DFT results

VGe2 (space group P6222) was studied in r2SCAN meta-GGA, where its 3d-projected local density of states at the Fermi level per eV per vanadium atom equals 0.98, its 4s-projected local density of states at the Fermi level per eV per germanium atom equals 0.010 and its 4p-projected local density of states at the Fermi level per eV per germanium atom equals 0.058.
monoclinic Sr₂Ag₂Sn (space group C2/c) was studied in r2SCAN meta-GGA, where its shortest Ag–Ag bond length equals 2.79 Å, its Ag–Sn nearest-neighbor distance equals 2.94 Å and its Sr–Ag nearest-neighbor distance equals 3.27 Å.
Within r2SCAN+rVV10, triclinic C₈H₁₁Cl₂NPtSe (space group P1̄) is found to have a main component Vzz of the EFG tensor at N of 2.82 ×10²¹ V/m², an asymmetry parameter of the electric field gradient at N of 0.94, a N quadrupolar coupling constant CQ (absolute value) of 1.39 MHz, a highest nuclear quadrupole resonance frequency of nitrogen of 1.37 MHz, a main component Vzz of the EFG tensor at Se of -32.9 ×10²¹ V/m² and an asymmetry parameter of the electric field gradient at Se of 0.62.
Within r2SCAN+U, hexagonal Rb₃CoO₃ (space group P6₃/m) is found to have an electron effective mass of 0.59 mₑ.
monoclinic Ag₅Al (space group P2/m) was studied in r2SCAN meta-GGA, where its R(450 nm) equals 68 %, its R(550 nm) equals 77 %, its R(633 nm) equals 84 % and its R(650 nm) equals 85 %.
orthorhombic BaAg₂HfS₄ (space group I222) was studied in r2SCAN+rVV10, where its formation enthalpy equals -1.32 eV/atom.
Within r2SCAN+rVV10, monoclinic Rb₂Li₂HfSe₄ (space group C2/m) is found to have an energy separation ΔE to the next valence band of 0.09 eV.
Within r2SCAN meta-GGA, orthorhombic LaRhAl (space group Pnma) is found to have an avg. Bader vol. (La) of 21.7 Å^3, an avg. Bader vol. (Rh) of 28.3 Å^3 and an avg. Bader vol. (Al) of 12.9 Å^3.
Within r2SCAN meta-GGA, tetragonal ordered CaZn₂In₀.₅Al₁.₅ (space group P4̄m2) is found to have a wavelength at the reflectance minimum of 730 nm and a reflectivity at the dip wavelength of 47 %.
triclinic La₂FePtO₆ (space group P1̄) was studied in r2SCAN+U, where its bulk modulus K equals 157 GPa.
monoclinic Ag₂P₂O₅F₂ (space group C2/c) was studied in r2SCAN+rVV10, where its elastic stiffness constant C11 equals 68.6 GPa, its elastic stiffness constant C12 equals 27.0 GPa, its elastic stiffness constant C13 equals 46.5 GPa, its elastic stiffness constant C22 equals 40.1 GPa, its elastic stiffness constant C23 equals 33.5 GPa and its elastic stiffness constant C33 equals 86.6 GPa.
Within r2SCAN meta-GGA, tetragonal La₂HfN₂S₂ (space group I4/mmm) is found to have a cohesion energy calculated with SO coupling of 6.35 eV/atom.
Within r2SCAN meta-GGA, CoSc6Se5 (space group C2/m) is found to have a density of states at the Fermi level of 0.21 per eV per atom.
Pb2TiVO6 (space group I4mm) was studied in r2SCAN+U, where its basal-plane hole effective mass equals 4.6 mₑ.
Within r2SCAN meta-GGA, orthorhombic Cu₃Au₄Ga (space group Cmmm) is found to have a shortest Cu–Cu bond length of 2.46 Å, a Cu–Ga nearest-neighbor distance of 2.48 Å and a Cu–Au nearest-neighbor distance of 2.61 Å.
trigonal Na₁₄Zn₂S₉ (space group P3̄) was studied in r2SCAN shifted to the HSE06 gap, where its n(E ⊥ c) at 589 nm equals 1.95 and its refractive index at 589 nm for light polarized along c equals 1.94.
tetragonal Fe₂NiGaN (space group P4/mmm) was studied in r2SCAN meta-GGA, where its mean atomic volume equals 10.9 A^3/atom.
Within r2SCAN meta-GGA, orthorhombic Li₂SrCrN₃ (space group Pbca) is found to have a DOS effective mass md* of the conduction band of 5.7 mₑ, an effective density of states in the conduction band at 300 K of 3.4e+20 cm^-3, a spacing of the two lowest CBs of 0.00 eV, a hole effective mass mh* of 3.3 mₑ, a valence band DOS mass of 3.5 mₑ and a VB effective density of states at 300 K of 1.7e+20 cm^-3.
Within r2SCAN meta-GGA, orthorhombic K₂PdS₂ (space group Immm) is found to have an elastic stiffness constant C11 of 112 GPa, an elastic stiffness constant C12 of 27.9 GPa, an elastic stiffness constant C13 of 15.3 GPa, an elastic stiffness constant C22 of 64.3 GPa, an elastic stiffness constant C23 of 16.3 GPa and an elastic stiffness constant C33 of 61.1 GPa.
Within r2SCAN meta-GGA, tetragonal Y₂MnRh₃Ge₄ (space group P4̄m2) is found to have a bulk modulus K of 132 GPa.
Within r2SCAN shifted to the HSE06 gap, orthorhombic RbZn₂SbH₂ (space group Cmcm) is found to have a refractive index at 589 nm for light polarized along a of 2.35, a nb(589 nm) of 2.64 and a refractive index at 589 nm for light polarized along c of 2.58.
Within r2SCAN meta-GGA, Ca3Y4S8 (space group C2/m) is found to have a lightness in the CIE L*a*b* color space of 32, a CIELAB a* (+ red, − green) of -3, a CIELAB b* of -15 and a CIE 1976 a,b chroma of 16.
orthorhombic Sr₃PtAu₂ (space group Cmmm) was studied in r2SCAN meta-GGA, where its mean atomic volume equals 26.5 A^3/atom.
orthorhombic CuAsSe (space group Pnma) was studied in r2SCAN meta-GGA, where its As quadrupolar coupling constant CQ (absolute value) equals 132 MHz, its highest nuclear quadrupole resonance frequency of arsenic equals 66.8 MHz, its main component Vzz of the EFG tensor at Se equals 35.0 ×10²¹ V/m² and its asymmetry parameter of the electric field gradient at Se equals 0.13.